{"compound": "GeSiN2O", "space_group": "Cm, #8", "system": "(100) biaxial strain, ε = -1.5%", "method": "PET-MAD-S 1.6 (machine-learned potential)", "average volume per atom [A^3/atom]": 13}